At the r2SCAN level, cubic Ti3Cu2O (P4132, no. 213) shows a formation enthalpy of -1.03 eV per atom.

According to PET-OMAD-S (machine-learned potential), orthorhombic Pd6AgZn2 (Fmmm, no. 69) has a GH of 50.42 GPa, a Young's modulus E in the Hill approximation of 137.6 GPa, a Hill-averaged Poisson ratio of 0.364, a vL (polycrystal) of 4.586 km s⁻¹, an aggregate shear-wave velocity VS of 2.119 km s⁻¹ and a θD^el of 292.0 K.